Simulation summary

Calculations on the Σ65 (810)[001] symmetric tilt grain boundary in fcc Ir with PBEsol (remark: the same calculation in r2SCAN missed its lab check) yield a grain boundary energy per unit area of 2.031 J/m^2.
Calculations on Sigma-5 (210)[001] symmetric tilt grain boundary in face-centred cubic Cu with r2SCAN (remark: this method missed its lab check) yield a grain boundary energy per unit area of 0.998 J/m^2 and a boundary excess volume V_xs per unit area of 0.35 Å.